Simulation summary

| crystal | space group | method | largest local spin magnetic moment μ_spin [Bohr magnetons] |
|---|---|---|---|
| TiHf2VO8 | P2 | SCAN | 0.963 |